PBEsol run on hexagonal CsMgI3 (cesium magnesium iodide) (space group P63/mmc, #194), (10-10) slab, 14.1 Å film finished: theoretical band gap = 3.29 eV [lab value: bulk CsMgI3 (CsNiCl3 type, P63/mmc): band gap 4.8 eV (approximate value)]
PBEsol run on Ta2NbMo13 (space group P4/mmm) finished: theoretical band gap = 0.00 eV
HISS+SOC run on monoclinic ordered Mg0.5Cd0.5Se (space group Cm, #8) finished: theoretical band gap = 2.71 eV
HSE06 run on rhombohedral Li3CuCl4 (space group R3m, #160), (11-20) slab, 7.6 Å film finished: theoretical band gap = 4.21 eV
mTASK run on monoclinic YSeO3F (space group P21/m, #11) finished: theoretical band gap = 5.75 eV
PBEsol run on monoclinic ZrTaNb9 (space group Cm, #8) finished: theoretical band gap = 0.00 eV
HSE12 run on rhombohedral La2ZnVO6 (space group R-3, #148) finished: theoretical band gap = 3.58 eV
PBEsol+DMFT run on trigonal CsYMnBr6 (space group P312, #149), (11-20) slab, 7.0 Å film finished: theoretical band gap = 4.33 eV
optB86b-vdW run on monoclinic CuBi3O6 (space group P2/m, #10), (110) slab, 12.6 Å film finished: theoretical band gap = 0.37 eV
WC run on tetragonal RhPtCu4 (space group P4/mmm, #123), (110) slab, 7.7 Å film finished: theoretical band gap = 0.00 eV
vdW-DF2 run on monoclinic BaLaAgS3 (space group P21/m, #11) finished: theoretical band gap = 1.60 eV
HISS+SOC run on K5AuP2 (space group R-3m), (11-20) surface, 5.6 Å film finished: theoretical band gap = 0.28 eV
HSE06 run on monoclinic Sn5GeSe12 (space group C2, #5) finished: theoretical band gap = 2.32 eV
HISS run on orthorhombic RuIn3 (space group Pnma, #62), (100) slab, 3.6 Å film finished: theoretical band gap = 0.00 eV
HSEsol run on monoclinic CoAgCu (space group C2/m, #12), (100) slab, 11.9 Å film finished: theoretical band gap = 0.00 eV
HSE06+D3(BJ) run on orthorhombic PuI3 (plutonium triiodide) (space group Cmcm, #63), isolated sheet, 2 layers (remark: doubtful) finished: theoretical band gap = 2.02 eV